Calculated properties

HISS run on near-interface C_Si defect in SiO2/4H-SiC(11-20), 6.8 Å into the 4H-SiC from interface 1 (remark: one site in one model; shallow levels aren't counted) finished: q (stable for all EF in the 4H-SiC gap) = 0.00 e